{"formula": "H interstitial in amorphous In-Si-Zn-O (In:Si:Zn = 3:1:2)", "xc": "HISS", "remark": "a learned potential made the glass; leaves out levels buried in the valence band", "σ of the occupied KS level of H over sites, charge -1 [eV]": 0.36}